| Compound | System | Functional | Remark | Result |
|---|---|---|---|---|
| clean RuAl(110) | ordered monolayer of the carboxylic acid C12H25NO2 (R-COOH → RCOO* + ½ H2, R = 11-aminoundecyl) | r²SCAN+rVV10 on rev-vdW-DF2 geometries | not checked against measurements; r2SCAN+rVV10's magnetism here may be an artefact; a small difference, which magnifies errors | reaction energy per added molecule (on going from 3.19 to 3.99 per nm², negative if favourable) -2.6 eV; reaction energy per added molecule (on going from 3.99 to 5.32 per nm², negative if favourable) -2.7 eV |
| TiO₂ (anatase, (101) surface, no adsorbates) | ordered monolayer of the thiol C6H6S (R-SH → RS* + H*, R = phenyl, H* on a surface anion) | optB88-vdW on rev-vdW-DF2 geometries | not checked against measurements; a small difference, which magnifies errors; at one density or more, not every molecule is bonded to the surface; at one density or more, protons moved, so the layer isn't quite the equation's product | reaction energy per added molecule (on going from 3.45 to 5.17 per nm², negative if favourable) -0.5 eV |
| clean rutile GeO₂(110) | ordered monolayer of the alcohol C18H38O (R-OH → RO* + H*, R = octadecyl, H* on a surface anion) | rev-vdW-DF2 | not checked against measurements; sensitive to the slab's thickness; a small difference, which magnifies errors; at one density or more, protons moved, so the layer isn't quite the equation's product | reaction energy per added molecule (on going from 2.80 to 3.74 per nm², negative if favourable) -2.8 eV; reaction energy per added molecule (on going from 3.74 to 4.20 per nm², negative if favourable) -1.2 eV |
| bare Ir(111) | ordered monolayer of the carboxylic acid C12H24O2 (R-COOH → RCOO* + ½ H2, R = undecyl) | rev-vdW-DF2 | not checked against measurements; a thicker slab probably binds a little more strongly; a small difference, which magnifies errors | reaction energy per added molecule (on going from 3.93 to 4.49 per nm², negative if favourable) -2.1 eV; reaction energy per added molecule (on going from 4.49 to 5.24 per nm², negative if favourable) -1.0 eV |
| clean RuO₂(110) | ordered monolayer of the sulfonic acid C8H18O3S (R-SO3H → RSO3* + H*, R = octyl, H* on a surface anion) | r²SCAN+rVV10 on rev-vdW-DF2 geometries | not checked against measurements; r2SCAN+rVV10's magnetism here may be an artefact; a small difference, which magnifies errors; at one density or more, not every molecule is bonded to the surface; at one density or more, protons moved, so the layer isn't quite the equation's product; at one density or more, without spin, though the layer may be magnetic | reaction energy per added molecule (on going from 3.40 to 5.10 per nm², negative if favourable) -1.5 eV |